DFT results

isolated Ti adatom on a freestanding 2H-phase WSe2 monolayer biaxially stretched by 4%
functional: rev-vdW-DF2
remark: a shallow level, mostly set by the cell's size; depends on the cell's size; the same atoms are lower as another defect; such values missed their lab check
transition level above valence band (+1/0): 0.70 eV
transition level below conduction band (+1/0): 0.39 eV
transition level relative to the vacuum level (+1/0): -4.72 eV